First-principles data

| compound | space group | functional | theoretical smallest direct gap [eV] |
|---|---|---|---|
| monoclinic BePbHgSe3 | Cm | DFT-LDA | 1.360 |